Calculated properties

When the (110) surface of Sc2Pd (space group Fd-3m) is calculated with r2SCAN meta-GGA, the surface energy is 1.52 J/m2.
When a (20-1)-oriented LaO12Ti6 surface (space group C2/m) is calculated with r2SCAN meta-GGA, the surface energy is 0.87 J/m2.
When a (01-15)-oriented Ba3NiO4 surface (space group R-3) is calculated with r²SCAN+U (remark: perhaps lowered by a distortion), the surface energy is 0.70 J/m2.
We ran r2SCAN meta-GGA on a (310)-oriented half-Heusler PdSbY surface (space group F-43m) and found that its surface energy is 1.24 J/m2.
When a (20-21)-oriented GaNiZr surface (space group P-62m) (no spin) is calculated with r2SCAN meta-GGA, the surface energy is 2.03 J/m2.
We ran r2SCAN meta-GGA on a (111)-oriented CrCu6O8 surface (space group Fm-3m) and found that its surface energy is 0.84 J/m2.
We ran DFT (PBEsol) on the (11-22) surface of C14 TiZn2 (space group P63/mmc) and found that its surface energy is 1.79 J/m2.
When the (100) surface of MgCo2O4 (space group Fd-3m) (no spin) is calculated with r2SCAN meta-GGA (remark: may be polar), the surface energy is 2.18 J/m2.